First-principles data

r2SCAN gives La3Zn3Al in C2/m an elastic constant C44 of 33.2 GPa, an elastic constant C55 of 3.2 GPa, an elastic constant C66 of 19.2 GPa, an elastic constant C15 of -5.1 GPa, an elastic constant C25 of -1.6 GPa and an elastic constant C35 of 2.6 GPa.
r2SCAN gives B1 Cr1 N1 O1 in Pmc21 a maximum local spin magnetic moment μ_spin within a sphere of 2.58 μ_B and a ΔE (lowest non-altermagnetic order minus lowest altermagnetic order) of -2.0 meV per magnetic atom.
r2SCAN predicts that Sr2Ga3Ge in Pmm2 has an EFG tensor eigenvalue V_zz for Ge of -3.40 ×10²¹ V/m², a η_Q(Ge) of 0.79, a magnitude of e²qQ/h at the Ge site of 16.1 MHz and a highest ν_NQR(Ge) of 2.55 MHz.
r2SCAN gives CoSi in P21/c a heat of formation of -0.45 eV atom⁻¹. Experimentally, CoSi (P213) has a formation enthalpy of -100 kJ/mol, or -0.52 eV/atom (298 K).
r2SCAN predicts that Rh1 Si3 Y2 in Fmmm has an EFG tensor eigenvalue V_zz for Rh of 12.0 ×10²¹ V/m² and a η_Q(Rh) of 0.14.
r2SCAN gives Ba2 In2 O5 in C2/m an elastic constant C44 of 52.6 GPa, an elastic constant C55 of 30.5 GPa, an elastic constant C66 of 52.3 GPa, an elastic constant C15 of -15.8 GPa, an elastic constant C25 of -2.2 GPa and an elastic constant C35 of -12.5 GPa.
r2SCAN predicts that Nd3 Tl5 in Cmcm has a worst-axis resistivity scaling figure of merit ρ_0 × λ of 33.1 ×10⁻¹⁶ Ω m².
r2SCAN gives Pt1 Sn1 Ti6 in Pm-3 (remark: metallic, and in good metals electrons carry most of the heat) an electronic thermal conductivity LσT at 300 K (Wiedemann–Franz) of 6.0 W/m-K, a Pugh's ratio B/G of 2.05, a longitudinal sound velocity of 5.60 km s⁻¹, a transverse elastic wave velocity v_t of 3.05 km s⁻¹, a Debye sound velocity v_D of 3.40 km s⁻¹, a T_D of 395 K and a minimum lattice thermal conductivity of 0.99 W/m-K.
r2SCAN gives Ca2 Mg1 S4 Y1 in P2/m a g(E_F) of 0.23 per eV per atom.
r2SCAN predicts that AgAu4Bi in P6/mmm has an ω_p of 7.02 eV, a root mean square (RMS) electron velocity on the Fermi surface of 11.0 ×10⁵ m/s, a product of electrical resistivity ρ and carrier mean free path λ of 11.3 ×10⁻¹⁶ Ω m², a minimum plasma energy ħω_p of 6.13 eV, an ω_p,max of 7.43 eV and a figure of merit ρλ along the optimal transport axis of 10.3 ×10⁻¹⁶ Ω m².
r2SCAN gives Ni1 Pt2 Y1 in P4/mmm (remark: metallic, and in good metals electrons carry most of the heat) a Pugh's ratio B/G of 2.22, a longitudinal sound velocity of 4.41 km s⁻¹, a transverse elastic wave velocity v_t of 2.34 km s⁻¹, a Debye sound velocity v_D of 2.61 km s⁻¹, a T_D of 307 K and a minimum lattice thermal conductivity of 0.79 W/m-K.
r2SCAN+rVV10 predicts that C12H14CuN4O5 in C2 has a bulk elastic modulus of 30 GPa.
r2SCAN predicts that Al3 Mo2 Ti4 in C2/m (remark: metallic, and in good metals electrons carry most of the heat) has a Pugh's ratio B/G of 2.23, a longitudinal sound velocity of 6.47 km s⁻¹, a transverse elastic wave velocity v_t of 3.43 km s⁻¹, a Debye sound velocity v_D of 3.83 km s⁻¹, a T_D of 453 K and a minimum lattice thermal conductivity of 1.2 W/m-K.
r2SCAN gives Ag1 Al2 Zn1 in R-3m a L* (CIELAB colour) of 89, an a* value of 2, a CIELAB yellow-blue coordinate b* of -1 and a CIELAB chroma of 2.
r2SCAN gives BaCa2Ga in P4/mmm a total magnetic moment per atom of 0.00 Bohr magnetons per atom.
r2SCAN+rVV10 gives C24H24Cu2N6O12 in P-1 a DOS effective mass m_d* of the conduction band of 24 m_e, an effective density of states in the conduction band at 300 K of 2.9e+21 per cm³, an energy distance to the next-lowest conduction band with the same spin orientation of 0.58 eV, a m_h of 34 m_e, a valence-band density-of-states effective mass of 16 m_e and a hole effective density of states (Nv) at 300 K of 1.6e+21 per cm³.